Computed values

[r²SCAN] Y-Pd-Cu compound YPdCu₄ (P6̄m2, hexagonal): magnetic moment = 0.00 Bohr magnetons per atom